Within r2SCAN with HSE06 band edges, a Se-on-As substitution in Ti2Ru3As2 (R3m) (lattice site 3a (0 0 0.74), growth environment most favourable for its incorporation) (remark: further charges may be stable) is found to have a formation energy in the +1 charge state with the Fermi level at the valence band maximum of 1.04 eV and a formation energy in the 0 charge state with the Fermi level at the valence band maximum of 1.92 eV.

Within r2SCAN with HSE06 band edges, Ge on the Ca site in calcium metagermanate (P-1) (2i, frac. coords. 0.07 0.43 0.17, growth conditions minimizing the defect's E_form) (remark: further charges may be stable) is found to have a defect formation energy at mid-gap of 0.27 eV.